Within r2SCAN-L, a ruthenium-on-copper substitution (RuCu) in Cu3Au-type Cu₃Pd (1 of 24 replaced) is found to have a density of states within about 0.4 eV of the Fermi level of 0.455 states/eV per atom and a largest spin moment on one atom of 0.000 μB.

Within HSE06, a neutral cobalt-on-yttrium antisite (CoY) in CoYBN [P4/nmm] (supercell of 32 atoms) is found to have a density of states within about 0.4 eV of the Fermi level of 0.162 states/eV per atom, a spin polarisation near the Fermi level of 28.26 %, a net spin moment of the cell of 7.029 μB and a largest spin moment on one atom of 2.223 μB.

Within LDA, a neutral selenium-on-palladium antisite (SePd) (site 2 of 3) in AgPd₃Se₆ [R3] (supercell of 40 atoms) is found to have a density of states within about 0.4 eV of the Fermi level of 0.495 states/eV per atom.

A neutral niobium-on-cobalt antisite (NbCo) in NiCo₄Nb [F4̄3m] (supercell of 24 atoms) was studied in PBEsol, where its density of states within about 0.4 eV of the Fermi level equals 1.335 states/eV per atom, its spin polarisation near the Fermi level equals -44.91 %, its net spin moment of the cell equals 11.93 μB and its largest spin moment on one atom equals 1.056 μB.

Within r²SCAN, a neutral tungsten vacancy (VW) in Al₁₂W₂NbTi [Pmmm] (supercell of 32 atoms) is found to have a density of states within about 0.4 eV of the Fermi level of 0.249 states/eV per atom.

Within r2SCAN+rVV10, neutral interstitial rhodium (Rhᵢ) in RhYBC [P4/nmm] (supercell of 32 atoms) is found to have a density of states within about 0.4 eV of the Fermi level of 0.407 states/eV per atom.

Within r²SCAN, B substituting for S in rock-salt ScS [Fm-3m] (12.5% B) is found to have a density of states within about 0.4 eV of the Fermi level of 0.373 states/eV per atom.

A neutral platinum vacancy (VPt) in AgPdPtB [R3m] (supercell of 28 atoms) was studied in mBEEF, where its density of states within about 0.4 eV of the Fermi level equals 0.229 states/eV per atom.